crystal & symmetry & functional & result \\
\hline
Tl5NpS4 & C2/m & HSE06 & calculated E_gap 0.26 eV \\
ZnNiGe2O6 & C2/c & r2SCAN+U shifted to the HSE06 gap & RI (long-wavelength limit) 1.89; electronic part of the relative permittivity (εel) 3.55; real part of the complex refractive index at 589 nm 1.92; birefringence Δn at long wavelengths 0.032; Δn at 589 nm 0.033; Abbe number 37 \\
Ca3Ir2Sn4 & C2/m & r2SCAN & unscreened plasma frequency 3.03 eV; square root of the mean-square Fermi velocity 4.70 ×10⁵ m/s; bulk resistivity × electron mean free path 26.5 ×10⁻¹⁶ Ω m²; lowest plasma frequency ωp 2.25 eV; largest principal value of ωp 3.78 eV; resistivity–mean free path product along the best axis 17.8 ×10⁻¹⁶ Ω m² \\
Ti2Co2Pt & Cmcm & r2SCAN & Vzz at the Ti nucleus 0.73 ×10²¹ V/m²; ηQ(Ti) 0.92; abs(CQ) for Ti 4.37 MHz; highest Ti NQR frequency 0.850 MHz; Vzz at the Co nucleus -2.30 ×10²¹ V/m²; ηQ(Co) 0.71 \\
WCoP & P-62m & r2SCAN & mean atoms-in-molecules (AIM) basin volume for W 13.3 Å³; mean atoms-in-molecules (AIM) basin volume for Co 9.9 Å³; mean atoms-in-molecules (AIM) basin volume for P 12.8 Å³ \\
Pd2Cu2P & Ccc2 & r2SCAN & Vzz at the Cu nucleus 2.86 ×10²¹ V/m²; ηQ(Cu) 0.71; abs(CQ) for Cu 15.2 MHz; highest Cu NQR frequency 8.24 MHz; Vzz at the P nucleus -0.90 ×10²¹ V/m²; ηQ(P) 0.44 \\
SrLa2SnO & P4/mmm & r2SCAN+rVV10 & bulk modulus K 68 GPa \\
Y4SiAsS2 & P2/m & r2SCAN & reflectivity (450 nm) 30 %; reflectivity (550 nm) 31 %; reflectivity (633 nm) 32 %; reflectivity (650 nm) 32 % \\
La2Pt3ZnGe4 & P-4m2 & r2SCAN & imaginary dielectric function ε2 (interband only) at 3 eV 12; imaginary dielectric function ε2 (interband only) at 5 eV 7.6 \\
NiPt3B & R-3m & r2SCAN & size of the spin moment per nickel atom with spin-orbit interaction included 1.14 μB \\
TlMnInF6 & P-31c & r2SCAN+U & width of the fully spin-polarized energy window below the VBM 1.22 eV; absolute difference between majority- and minority-spin CBM energies 0.19 eV \\
RbBa2Ni2F11 & I4/mmm & r2SCAN+U shifted to the HSE06 gap & n⊥c (λ = 589 nm) 1.61; real part of the refractive index for E ∥ c at 589 nm 1.54 \\